DFT results

formula, symmetry, functional, remark, highest phonon wavenumber at q = 0 (without LO–TO splitting) [cm^-1]
Rb2K2CdBi2, No. 166, r²SCAN, without LO-TO splitting, 191
Hf2SnSiO8, No. 35, PBEsol, without LO-TO splitting, 806